Calculated properties

SrMg₂P₂ (space group P3̄m1, No. 164) was studied in r2SCANh, where its net moment equals 0.00 μB per atom.
Within r²SCAN, Cu2SbAsTe2 (space group Pmn21) is found to have a net moment of 0.00 μB per atom.
Within r²SCAN, Ta2CoAl3 (space group R-3m) is found to have a net moment of 0.00 μB per atom.
Within r²SCAN, Al₁₂C₃N₈ (space group R3m, No. 160) is found to have a net moment of 0.00 μB per atom.